According to HSE06, Nb6Mo5Co (space group Immm) has an electronic DOS in a window of about ±0.4 eV centered on the Fermi energy of 0.473 states/eV per atom.
At the HSE06 level, the (010) surface of Mn2HfWO8 (space group Cmmm) (7.0 Å film) (remark: not the ground state) shows a largest atomic spin magnetic moment of 3.505 Bohr magnetons.
At the v2-sregTM level, V_Zn⁰ (next to 2 Ag, 1 La and 11 Zn) in LaAg2Zn10 (space group P-1) (26-atom supercell) (remark: doubtful) shows an electronic DOS in a window of about ±0.4 eV centered on the Fermi energy of 0.393 states/eV per atom.
At the r2SCAN level, the Y4SiSe3 (100) surface (space group I4/mmm) (14.3 Å thin film) shows a surface energy σ of 0.7 J/m^2.
At the r2SCAN+rVV10 level, CaAl2Si2-type BaMg2As2 (space group P-3m1) shows an enthalpy of formation of -1.2 eV/atom.
According to r2SCAN, V_Pd⁰ in PdAu6 (space group P4/mmm) (Au-rich limit, 28-atom supercell) has an energy of formation of 0.9 eV.
According to PBEsol, Mn2CoSb (space group F-43m) has an electronic DOS in a window of about ±0.4 eV centered on the Fermi energy of 0.807 states/eV per atom, a spin polarisation in the vicinity of the Fermi level of 72.87 % and a largest atomic spin magnetic moment of 2.931 Bohr magnetons.
At the LDA level, Ti6SnGePt (space group P-6) (remark: doubtful: it includes the strain energy of another functional's geometry) shows an enthalpy of formation of -0.6 eV/atom.
According to r2SCAN, a neutral Pd vacancy (9-fold site) in Pd3Pb2Te2 (space group Pmmn) (28-atom cell) has a mean radial displacement of the defect's first coordination shell (positive outward) of -0.063 Å and a largest host-atom relaxation distance of 0.157 Å.
According to r2SCAN, the CaY5Ru4 (101) surface (space group P4/mmm) (10.0 Å thin film) has an avg. NN distance rNN of 2.802 Å, a film thickness t from the outermost nuclear positions of 9.104 Å and a shortest nearest-neighbor distance of 2.422 Å.
At the r2SCAN+D3(BJ) level, TlOCl (space group Pmmn) shows a computed bandgap energy of 1.1 eV.
At the HSE06 level, Mg substituting for In (site 3 of 5) in Ca3In12Sn (space group P4/mmm) (1 in 24) shows an electronic DOS in a window of about ±0.4 eV centered on the Fermi energy of 0.419 states/eV per atom.
At the TM level, the Cd5SSeTe3 (010) surface (space group Cm) (8.9 Å thin film) shows a conduction band minimum below the vacuum level of 3.9 eV.
At the optPBE-vdW level, the Pd5Ag7 (100) surface (space group C2/m) (12.9 Å thin film) (remark: doubtful: it includes the strain energy of another functional's geometry) shows a surface energy σ of 1.2 J/m^2.
At the rVV10 level, a sheet of Zr3Se4Te2 (space group C2/m) (2 layers) shows an electronic DOS in a window of about ±0.2 eV centered on the Fermi energy of 0.174 states/eV per atom.
At the r2SCAN+rVV10 level, the CoPdNi (001) surface (space group C2/m) (10.1 Å thin film) shows a work function φ of 4.5 eV.